Compound, Space group, Case, Theory, Remark, Result
bixbyite In₂O₃, No. 206, "defect pair of a Ga substitutional on In and an In monovacancy, at In sites with 6 O neighbors (average 2.19 Å) and 6 O neighbors (average 2.19 Å), spin moment 1 μB in the -2 charge state and 0 μB in the -3 charge state, with the -3 charge state in a metastable structure", DD-r2SCAN, one charge is never the lowest (negative U); the host also self-traps holes; such values missed their lab check, emission width at 0 K (hole capture at charge -3) 0.47 eV
C, Fd-3m, "Pd on C's site, net spin 0 μB at charge +2 and 1 μB at charge +1", r²SCAN, such values missed their lab check, emission width at 0 K (hole capture at charge +1) 0.22 eV